Crystal  Symmetry  Method  Result
Gd2W3O12  Pbcn  DFT-r2SCAN  vibrational Helmholtz free energy at 50 K 65 meV/atom; vibrational Helmholtz free energy at 100 K 61 meV/atom; vibrational Helmholtz free energy at 200 K 45 meV/atom; vibrational Helmholtz free energy at 298 K 21 meV/atom; vibrational Helmholtz free energy at 600 K -88 meV/atom; vibrational Helmholtz free energy at 1000 K -287 meV/atom
BiGa4As3  P-43m  r2SCAN+rVV10  specific heat capacity at 300 K 0.265 J/(g K)
NiAs-type chromium antimonide  -  DFT-r2SCAN  average Cr vibrational frequency ωav 202 cm⁻¹; average Sb vibrational frequency ωav 123 cm⁻¹
TeF4 (tellurium tetrafluoride)  P2_12_12_1  DFT-r2SCAN  NLO coefficient d_powder 0.60 pm/V; maximum SHG coefficient d for parallel pump and harmonic polarizations 0.82 pm/V; Miller δ 0.121 pm/V